Simulation summary

NbMnAu₂ in P4/mmm, point defect V_Au⁰, calculated in a cell of 32 atoms / r²SCAN / density of states within about 0.4 eV of the Fermi level: 0.582 states/eV per atom / net spin moment of the cell: 0.000 μB / largest spin moment on one atom: 4.101 μB